| formula | symmetry | system | functional | calculated band gap [eV] |
|---|---|---|---|---|
| W2S3Te | P3m1 | -3.6% uniaxial strain along [1-100] | GW (G0W0 from LDA) | 1.04 |
| niobium(V) oxychloride | No. 136 | at 4.5 GPa | HSE06@PBE | 3.84 |